With r2SCAN+rVV10, we obtain for a free-standing (010) film of 6 cation layers cut from monoclinic (P21/c) ZrO2 (with 1 × (3 O replaced by 2 N) on each face per 27 Å² cell) (remark: not checked against measurements) a mean cation Bader charge in cation layer 1 (counted from the surface, mean of both faces) of 2.49 e, a mean cation Bader charge in cation layer 2 (counted from the surface, mean of both faces) of 2.54 e and a mean cation Bader charge in cation layer 3 (counted from the surface, mean of both faces) of 2.67 e. Calculations on an isolated slab with 8 metal-atom layers built from bulk P21/c HfO₂ in the (011) orientation (+1.5% in-plane biaxial strain, unpassivated) with r2SCAN+rVV10 (remark: not checked against measurements) yield a mean cation Bader charge in cation layer 1 (counted from the surface, mean of both faces) of 2.59 e, a mean cation Bader charge in cation layer 2 (counted from the surface, mean of both faces) of 2.64 e, a mean cation Bader charge in cation layer 3 (counted from the surface, mean of both faces) of 2.66 e and a mean cation Bader charge in cation layer 4 (counted from the surface, mean of both faces) of 2.66 e.